First-principles data

1. amorphous InGaZnO4, O atom (bonded to 2 In, 1 Ga and 1 Zn; 3.99 Å from the defect) at interstitial H (charge -1; as a hydroxyl; nearest metals Zn at 2.2 Å, Ga at 2.2 Å, Ga at 2.6 Å, Zn at 2.8 Å and In at 3.1 Å): LAK on r2SCAN geometries (remark: such values missed their lab check; a learned potential made the glass; metals trap two of the electrons, and in HSE06 such forms are almost never as stable as charge +1; includes a lasting rearrangement of the glass) ¹⁷O quadrupole coupling C_Q (eQV_zz/h) 3.23 MHz
2. wurtzite AlN with In on 12.5% of the cation sites and La on 12.5% of the cation sites, stress-free, one quasi-random Al36In6La6N48 cell: GGA-PBEsol (remark: the same calculation in r2SCAN+rVV10 missed its lab check) electromechanical coupling coefficient k_t² 7.1 %
3. clean molybdenum (110) surface, reaction MoCp2H2 → MoH(C5H5)2* + H* (MoCp2H2 = bis(cyclopentadienyl)dihydridomolybdenum) at a full inhibitor layer of acetic acid (bound by AcOH → C2H3O* + O* + ½ H2; 3.9 per nm²), 1.54 nm² cell: rev-vdW-DF2//r2SCAN+rVV10 (remark: not checked against measurements; a spectator ligand has slipped on or left its metal) reaction energy from the separated reactants to the adsorbed products -0.23 eV
4. Ru adatom on O/Ru(0001) at a precoverage of 11.8 O per nm², 1.02 nm² cell: r2SCAN+rVV10//rev-vdW-DF2 (remark: the same calculation in rev-vdW-DF2 missed its lab check on clean surfaces) E$_{form}$ relative to bulk Ru 2.03 eV, coverage-induced change in adsorption energy from the clean surface (positive if weaker) 0.66 eV